{"formula": "Y3Te2S2", "sg": "C2/m", "xc": "r²SCAN+rVV10", "volume [Å³/atom]": 27.6}
{"formula": "Zn2CoZr6", "sg": "P-62m", "xc": "r²SCAN", "volume [Å³/atom]": 19.6}
{"formula": "C14H20Cl2N2Na2O7S2", "sg": "C2", "xc": "r²SCAN+rVV10", "volume [Å³/atom]": 10.0}
{"formula": "Ta3Mo7", "sg": "C2/m", "xc": "r²SCAN", "volume [Å³/atom]": 16.2}
{"formula": "CuZn(SO4)2", "sg": "P21/c", "xc": "r²SCAN+U", "volume [Å³/atom]": 11.5}
{"formula": "Ta2Co2InSb", "sg": "I-42d", "xc": "r²SCAN", "volume [Å³/atom]": 17.2}
{"formula": "CsRbNaBi", "sg": "P-3m1", "xc": "r²SCAN+rVV10", "volume [Å³/atom]": 44.5}
{"formula": "FeYSi2", "sg": "P2_1/m", "xc": "r²SCAN", "volume [Å³/atom]": 16.2}
{"formula": "Ru2ScSi2", "sg": "Pbcm", "xc": "r²SCAN", "volume [Å³/atom]": 14.6}
{"formula": "GaPt2BaGe", "sg": "I4mm", "xc": "r²SCAN", "volume [Å³/atom]": 22.1}
{"formula": "BiAg2RbBr6", "sg": "R3", "xc": "r²SCAN+rVV10", "volume [Å³/atom]": 31.9}
{"formula": "Y8BiSb3Te4", "sg": "R-3m", "xc": "r²SCAN+rVV10", "volume [Å³/atom]": 29.5}